With MS-PBEl, we obtain for tantalum incorporated on the cadmium sublattice in Cu2CdSiS4 in Pmn21, No. 31 (site fraction 1/4) a total magnetic moment per cell of 1 Bohr magnetons and a highest spin moment of any atom of 0.640 Bohr magnetons.
Calculations on silicon incorporated on the antimony sublattice (site 3 of 4) in Sb2S3 in P-1, No. 2 (site fraction 1/16) with r2SCAN+D3(BJ) yield a total magnetic moment per cell of 1 Bohr magnetons and a highest spin moment of any atom of 0.252 Bohr magnetons.
With DFT-PBEsol, we obtain for gadolinium incorporated on the cadmium sublattice in rock-salt CdS in Fm-3m, No. 225 (site fraction 1/16) (remark: doubtful) a total magnetic moment per cell of 6.806 Bohr magnetons and a highest spin moment of any atom of 6.884 Bohr magnetons.
Calculations on indium incorporated on the osmium sublattice in Cs2K2OsO4 in C2/m, No. 12 (site fraction 1/4) with DFT-r2SCAN yield a total magnetic moment per cell of 5 Bohr magnetons and a highest spin moment of any atom of 0.841 Bohr magnetons.
With BEEF-vdW, we obtain for molybdenum incorporated on the gallium sublattice (site 2 of 2) in CaGa4O7 in C2/c, No. 15 (site fraction 1/16) a total magnetic moment per cell of 1.074 Bohr magnetons.
Calculations on silicon incorporated on the oxygen sublattice (6-fold site) in A-type La2O3 (x_Si = 5.56%) with optB88-vdW yield a total magnetic moment per cell of 2 Bohr magnetons and a highest spin moment of any atom of 1.227 Bohr magnetons.
Calculations on tantalum incorporated on the tungsten sublattice (site 1 of 2) in Ca3WO6 in R-3, No. 148 (site fraction 1/4) with r2SCAN+D3(BJ) yield a total magnetic moment per cell of 0.998 Bohr magnetons and a highest spin moment of any atom of 0.104 Bohr magnetons.
With DFT-HSE06, we obtain for Si substituting for P (site 3 of 3) in Al4NP3 in R3m (1 in 12) (remark: doubtful) a total magnetic moment per cell of 0.000 Bohr magnetons and a highest spin moment of any atom of 0.000 Bohr magnetons.